Computed values

PBEsol run on HfSiO4 [C2], at 4 GPa finished: theoretical density = 5.460 g cm⁻³, mean nearest-neighbour (NN) spacing = 1.695 Å, average of the 4 shortest interatomic distances from the Hf site = 1.992 Å; vs experiment: HfSiO4 (hafnon (zircon type), I41/amd) at ambient pressure: density = 6.97 g/cm³
MS2 run on Nb6BiSb [No. 200] finished: mean density of states in a window of roughly ±0.2 eV centred on EF = 0.436 states/eV per atom
PBE run on Sc6Al2CN [No. 225] (remark: without LO-TO splitting) finished: maximum zone-center phonon frequency (no LO-TO splitting) = 527 cm-1
r2SCAN run on TiCu [No. 194] finished: mean density of states in a window of roughly ±0.2 eV centred on EF = 0.956 states/eV per atom, average vF = 2.242 10⁵ m/s, electron spin polarization in an energy window around EF = -32.51 %, maximum local spin moment = 0.742 μ_B
PBEsol run on La2PtSi6 [No. 38], -2.4% isotropic strain within the (001) plane finished: calculated electronic band gap = 0.00 eV
PBE run on CuInSe2 [C2/m] finished: minimum optical phonon frequency ω_min at the Γ point (imaginary modes negative) = 41.05 cm-1
optB88-vdW run on Ba4Mg2In2Si3Ge [No. 42] finished: mean density of states in a window of roughly ±0.4 eV centred on EF = 0.455 states/eV per atom
GLLB-SC run on WMo3Se8 [No. 25], +1.5% (010) biaxial strain, out-of-plane dimension fixed finished: hole conductivity effective mass (directional harmonic mean) = 0.937 m_e